Computed values

Formula & Theory & Remark & log10 of the thermal desorption rate constant k$_{des}$ in s⁻¹ at 200 °C & log10 of the thermal desorption rate constant k$_{des}$ in s⁻¹ at 300 °C & log10 of the thermal desorption rate constant k$_{des}$ in s⁻¹ at 400 °C \\
\hline
WOI on the (110) surface of tungsten & detailed balance with unit sticking on rev-vdW-DF2 & this method missed its lab check on binding energies & -53.9 & -41.2 & -32.4 \\